Calculated properties

- CrSeS (P-3m1): r2SCAN+rVV10 electric field gradient V_zz at S -5.54 ×10²¹ V/m², S quadrupolar asymmetry parameter η_Q 0.05, unsigned quadrupole coupling constant (QCC) of S 9.29 MHz, highest NQR transition frequency for S 4.65 MHz
- BaGeSe2 (C2/c): r2SCAN+rVV10 electric field gradient V_zz at Ba 5.46 ×10²¹ V/m², Ba quadrupolar asymmetry parameter η_Q 0.32, unsigned quadrupole coupling constant (QCC) of Ba 31.2 MHz, highest NQR transition frequency for Ba 15.9 MHz, electric field gradient V_zz at Ge 11.5 ×10²¹ V/m², Ge quadrupolar asymmetry parameter η_Q 0.42
- PdTiO4 (I41md): DFT (r2SCAN) electric field gradient V_zz at Ti -2.88 ×10²¹ V/m², Ti quadrupolar asymmetry parameter η_Q 0.60, unsigned quadrupole coupling constant (QCC) of Ti 17.2 MHz, highest NQR transition frequency for Ti 3.55 MHz
- ordered CaHg0.75Cd0.25 (R-3m): DFT (r2SCAN) electric field gradient V_zz at Cd -0.79 ×10²¹ V/m², Cd quadrupolar asymmetry parameter η_Q 0.00
- La2YZrAs4 (P2/m): r2SCAN+rVV10 electric field gradient V_zz at Y 0.87 ×10²¹ V/m², Y quadrupolar asymmetry parameter η_Q 0.75, electric field gradient V_zz at Zr 1.26 ×10²¹ V/m², Zr quadrupolar asymmetry parameter η_Q 0.92, unsigned quadrupole coupling constant (QCC) of Zr 5.38 MHz, highest NQR transition frequency for Zr 1.44 MHz
- Fe2Mn7Zr3 (R-3m): DFT (r2SCAN) electric field gradient V_zz at Fe -4.74 ×10²¹ V/m², Fe quadrupolar asymmetry parameter η_Q 0.38
- GaNaK2P2 (Ibam): r2SCAN+rVV10 electric field gradient V_zz at P -5.76 ×10²¹ V/m², P quadrupolar asymmetry parameter η_Q 0.22
- HfTiMoAl (P4mm): DFT (r2SCAN) electric field gradient V_zz at Hf 2.09 ×10²¹ V/m², Hf quadrupolar asymmetry parameter η_Q 0.00, unsigned quadrupole coupling constant (QCC) of Hf 170 MHz, highest NQR transition frequency for Hf 36.5 MHz, electric field gradient V_zz at Ti 0.69 ×10²¹ V/m², Ti quadrupolar asymmetry parameter η_Q 0.00
- Sn4ZnNi3Y2 (P-4m2): DFT (r2SCAN) electric field gradient V_zz at Y 3.37 ×10²¹ V/m², Y quadrupolar asymmetry parameter η_Q 0.29, electric field gradient V_zz at Zn -1.37 ×10²¹ V/m², Zn quadrupolar asymmetry parameter η_Q 0.00, unsigned quadrupole coupling constant (QCC) of Zn 4.05 MHz, highest NQR transition frequency for Zn 1.21 MHz
- Ba3InHf2O9 (P-3m1): DFT (r2SCAN) electric field gradient V_zz at In -0.48 ×10²¹ V/m², In quadrupolar asymmetry parameter η_Q 0.00, unsigned quadrupole coupling constant (QCC) of In 8.88 MHz, highest NQR transition frequency for In 1.48 MHz, electric field gradient V_zz at Hf 0.07 ×10²¹ V/m², Hf quadrupolar asymmetry parameter η_Q 0.00
- Ga3Rh2Zr2 (C2/m): DFT (r2SCAN) electric field gradient V_zz at Zr -3.82 ×10²¹ V/m², Zr quadrupolar asymmetry parameter η_Q 0.05, unsigned quadrupole coupling constant (QCC) of Zr 16.3 MHz, highest NQR transition frequency for Zr 4.88 MHz, electric field gradient V_zz at Rh 5.31 ×10²¹ V/m², Rh quadrupolar asymmetry parameter η_Q 0.71
- Sc4NiSi8 (Pmm2): DFT (r2SCAN) electric field gradient V_zz at Ni -0.81 ×10²¹ V/m², Ni quadrupolar asymmetry parameter η_Q 0.83, unsigned quadrupole coupling constant (QCC) of Ni 3.16 MHz, highest NQR transition frequency for Ni 1.75 MHz